At the r²SCAN level, monoclinic Zr2O(AsO4)2 [C2/m] (at 300 K) shows a frequency below which heat is carried in 100 nm grains (50%) of 78 cm-1 and a frequency below which heat is carried in 100 nm grains (90%) of 289 cm-1.
According to r2SCAN+rVV10, rhombohedral TiP2Se6 [R3] (at 600 K) has a frequency below which heat is carried in 100 nm grains (50%) of 41 cm-1 and a frequency below which heat is carried in 100 nm grains (90%) of 103 cm-1.
According to r2SCAN+U, LiMnVF6 [P42nm] (at 300 K) has a frequency below which heat is carried in 100 nm grains (50%) of 70 cm-1 and a frequency below which heat is carried in 100 nm grains (90%) of 213 cm-1.
According to r2SCAN+rVV10, Sr2MnHfSe5 [Cmc21] (at 300 K) has a frequency below which heat is carried in 100 nm grains (50%) of 42 cm-1 and a frequency below which heat is carried in 100 nm grains (90%) of 113 cm-1.